Task: estimate the PBEsol on rescaled r²SCAN geometries result for a free-standing 1.08 nm diameter [2-1-10] nanowire of NbSi2 [P6222] (30 atoms per repeat, as Nb10Si20, 300 K, current along the wire) (remark: not checked against measurements; partly reconstructed from the ideal cut; functionals differ widely on its moments; its moments gain little, and may vanish with more k-points; very sensitive to the Fermi level).
Answer: Sharvin conductance at a Fermi-level offset of -0.2 eV 2.79 G₀, Sharvin conductance at a Fermi-level offset of -0.1 eV 3.08 G₀, Sharvin conductance at a Fermi-level offset of +0.1 eV 3.32 G₀ and Sharvin conductance at a Fermi-level offset of +0.2 eV 3.23 G₀

Task: estimate the PBEsol on rescaled r²SCAN geometries result for a freestanding [100]-oriented nanowire, 0.81 nm in diameter, of orthorhombic iridium monosilicide (IrSi) [Pnma, orthorhombic] (20 atoms/cell, cell formula Ir10Si10, 300 K, I ∥ wire axis) (remark: not checked against measurements; partly reconstructed from the ideal cut; gapped, so only thermal carriers conduct and the value is very unsure).
Answer: ballistic conductance 0.784 G₀, area-specific ballistic conductance G_bal/A 0.120 ×10¹⁵ S/m², ballistic conductance per unit area relative to bulk 0.598 and conductivity relative to bulk at the same constant relaxation time 0.493

Task: estimate the PBEsol on rescaled r²SCAN geometries result for a freestanding [10-10]-oriented nanowire, 0.47 nm in diameter, of trigonal Al3Ni2 [P-3m1, trigonal] (9 atoms/cell, cell formula Al5Ni4, 300 K, I ∥ wire axis) (remark: not checked against measurements; partly reconstructed from the ideal cut; functionals differ widely on its moments; its moments gain little, and may vanish with more k-points).
Answer: ballistic conductance 3.14 G₀, area-specific ballistic conductance G_bal/A 1.39 ×10¹⁵ S/m², ballistic conductance per unit area relative to bulk 2.30 and conductivity relative to bulk at the same constant relaxation time 1.46

Q: What does PBEsol + non-self-consistent spin-orbit coupling on rescaled r²SCAN geometries give for a freestanding [100]-oriented nanowire, 0.76 nm in diameter, of cubic hafnium(III) nitride (HfN) [Fm-3m, cubic] (18 atoms/cell, cell formula Hf9N9, 300 K, I ∥ wire axis) (remark: not checked against measurements)?
A: The ballistic conductance is 6.58 G₀, the area-specific ballistic conductance G_bal/A is 1.13 ×10¹⁵ S/m², the ballistic conductance per unit area relative to bulk is 1.07 and the conductivity relative to bulk at the same constant relaxation time is 0.819.